Simulation summary

monoclinic Sr₂TmTaO₆ (No. 14); r2SCAN; ρ_calc 7.47 g/cc; E_compound − E_competing phases -57 meV per atom
hexagonal LiPt(101̄1) surface (No. 187); r2SCAN; surface energy 1.41 J m⁻²
trigonal Hg₃Te₂ (No. 164); r2SCAN; volume per atom 36.9 Å³/atom
TaOAt2 (C2/m), (100) surface; HSE06, with the vacuum from r2SCAN+rVV10; ionization potential from the HSE06 hybrid functional 4.76 eV; depth of the HSE06 conduction band edge below the vacuum level at the most stable surface 3.37 eV
InAs with 47% GaAs, doped with 10^19.2 cm⁻³ Mg, grown at 500 °C with anion share 0.8 and 10^−1 bar of hydrogen, annealed at 400 °C; r2SCAN; common logarithm of the number of holes per cubic centimeter 19.20; base-10 logarithm of the compensating charge per cubic centimeter 14.25; log10 of the solid solubility limit in atoms/cm³ 19.09; supersaturation expressed as a chemical potential difference 0.0322 eV
hexagonal TbTh₂Al₆ (No. 191); r2SCAN; formation energy from the elements -0.50 eV per atom
hexagonal Lu₂Co₂I (No. 187), face: (0 0 1); PET-OMat, on slabs that it relaxed and DFT didn't; average surface energy of the equilibrium crystal shape from slabs relaxed only with a machine-learning potential 0.30 J m⁻²; fraction of the equilibrium crystal shape covered by its dominant {hkl} family, from slabs relaxed only with a machine-learning potential 78 %; equilibrium crystal shape (ECS) flatness with MLFF-only slab relaxation 8.06; equilibrium morphology elongation from slabs optimized solely with a machine-learned force field 1; Wulff shape sphericity from slabs relaxed only with a machine-learned potential 0.50; percentage of {001} faces in the equilibrium morphology by area, from slabs optimized solely with a machine-learning force field 78 %
hexagonal Ca₂RhSi₃(0001) surface (No. 191); r2SCAN; surface energy 1.24 J m⁻²
zinc-blende SiC(111) with 66.7% F and 33.3% Cl coverage on the Si face; PBEsol (remark: counted from the hydrogen-terminated face); surface stress increment -0.621 N/m
tetragonal Ba₂Pd₂BBr₂ (No. 139); r2SCAN+rVV10; ρ_calc 6.12 g/cc; E_compound − E_competing phases 166 meV per atom; E_coh per atom 4.50 eV per atom; N(EF) 0.27 per eV per atom
cubic OsBe (No. 221); r2SCAN; ρ_calc 15.29 g/cc; E_coh per atom 5.97 eV per atom; N(EF) 0.71 per eV per atom
tetragonal La₂Ir (No. 140); PBE; volume per atom 28.3 Å³/atom